Calculated properties

crystal & space group & functional & volume correction ΔV/V from AFQMC [%] \\
\hline
ilmenite-type LiAsO$_{3}$ & R$\bar{3}$ & AFQMC on the volume (against r²SCAN) & -0.7 \\